DFT results

| Compound | Symmetry | System | Method | Remark | Surface formation energy [J m-2] |
|---|---|---|---|---|---|
| Cr2GdSi2(100) surface | I4/mmm, tetragonal | 5.7 Å thin film | PBEsol | doubtful: the cells may be in different spin or electronic states, so their differences needn't come from the stated change | 2.11 |
| Pt2MgSi2(010) surface | C2/m, monoclinic | 10.3 Å thin film | HSE06 | doubtful: it includes the strain energy of another functional's geometry | 2.08 |
| Rb3O4F(110) surface | I4/mmm, tetragonal | 11.4 Å thin film | r2SCAN | - | 0.17 |
| MgTe(010) surface | Pmmn, orthorhombic | 7.0 Å thin film | LDA | doubtful: it includes the strain energy of another functional's geometry | 0.34 |
| InCuAu2(100) surface | I4/mmm, tetragonal | 6.3 Å thin film | PET-OMAD-S (machine-learned potential) | - | 0.96 |
| C14 ReBe2(10-10) surface | - | 3.8 Å thin film | r2SCAN | - | 3.83 |
| Zr2TiZn3 | P4/mmm | (101) surface, 6.1 Å film | PET-MAD-S 1.6 (machine-learned potential) | - | 2.07 |
| CoMn(100) surface | Pmma, orthorhombic | 9.7 Å thin film | MEAM (force field) | - | 1.63 |
| InAlBP3 | Pmn21 | (100) surface, 11.1 Å film | HISS | doubtful: it includes the strain energy of another functional's geometry | 0.67 |
| Hg2CdSeTe2(100) surface | Imm2, orthorhombic | 9.0 Å thin film | r2SCAN | - | 0.20 |
| Cu8CaAs4(101) surface | I4/m, tetragonal | 3.6 Å thin film | LDA | doubtful: it includes the strain energy of another functional's geometry | 1.33 |
| Cu5CoTi6(010) surface | Cmm2, orthorhombic | 6.5 Å thin film | r2SCAN | - | 1.82 |
| Ni6In2C | Fm-3m | (111) surface, 4.3 Å film | HSE06 | doubtful: it includes the strain energy of another functional's geometry | 1.53 |
| ZnHg3Se2Te2(11-20) surface | R3m, rhombohedral | 4.4 Å thin film | HSE06 | doubtful: it includes the strain energy of another functional's geometry | 0.07 |
| CdSiP2 | I-42d | (110) surface, 6.0 Å film | r2SCAN | - | 0.82 |
| PtFeTi2Sb2(110) surface | I-42d, tetragonal | 8.5 Å thin film | LDA+U | doubtful: it includes the strain energy of another functional's geometry | 1.84 |
| Pt2Nb(110) surface | I4/mmm, tetragonal | 11.9 Å thin film | vdW-DF-cx | doubtful: it includes the strain energy of another functional's geometry | 2.25 |
| In4ScN5(010) surface | Cm, monoclinic | 5.3 Å thin film | PET-OMAD-S (machine-learned potential) | - | 1.49 |
| CuRu2Ti3(110) surface | P4/mmm, tetragonal | 8.6 Å thin film | PBEsol | - | 2.40 |
| C40 VSi2(11-20) surface | - | 7.6 Å thin film | PET-OMat-S (machine-learned potential) | - | 2.10 |
| Au8AgIn2 | Immm | (001) surface, 5.9 Å film | WC | doubtful: it includes the strain energy of another functional's geometry | 1.25 |
| RhZr4Ge(100) surface | I422, tetragonal | 6.5 Å thin film | HSE06 | doubtful: it includes the strain energy of another functional's geometry | 2.04 |
| NiCo2Fe2(100) surface | I4mm, tetragonal | 7.4 Å thin film | MEAM (force field) | - | 2.22 |
| Nb2Cu3O8(001) surface | P-1, triclinic | 5.8 Å thin film | MACE-MPA-0 (machine-learned potential) | not the ground state | 0.41 |
| Cu8Au2Ge(110) surface | C2/m, monoclinic | 9.6 Å thin film | MS-B86bl | doubtful: it includes the strain energy of another functional's geometry | 1.30 |
| TaTiC(11-20) surface | P3m1, trigonal | 7.6 Å thin film | PBEsol | - | 3.24 |
| GaAl3P3As | P3m1 | (11-20) surface, 7.8 Å film | TM | doubtful: it includes the strain energy of another functional's geometry | 0.83 |
| D022 Ni3Ta(100) surface | - | 7.2 Å thin film | LDA | doubtful: it includes the strain energy of another functional's geometry | 3.21 |
| IrUSi3(100) surface | I4mm, tetragonal | 4.1 Å thin film | LDA | - | 1.68 |
| Sr2SiF8 | C2/m | (001) surface, 13.1 Å film | vdW-DF3-opt2 | doubtful: it includes the strain energy of another functional's geometry | 0.64 |
| Pd3MgP(010) surface | P2_1/m, monoclinic | 7.8 Å thin film | SOGGA | doubtful: it includes the strain energy of another functional's geometry | 1.33 |
| Zn4Ni2Y(001) surface | P4_2/mnm, tetragonal | 4.0 Å thin film | PBEsol | - | 1.53 |